Formula, Case, Method, Remark, Excess stress per surface in the direction of the 5.27 Å cell edge (positive values tensile) [N/m], Excess in-plane normal force per unit width per face perpendicular to the 5.27 Å cell edge (positive in tension) [N/m], Excess shear stress per face along the 5.27 Å cell edge (absolute value) [N/m]
a free-standing (011) film of 16 cation layers cut from polar orthorhombic (Pca21) ZrO2, "polar axis c, bare, faces named by its polarization as cut", r2SCAN+rVV10, "not checked against measurements; the film left that phase as it relaxed, and what it became depends on the search", -6.07, 12.33, 0.03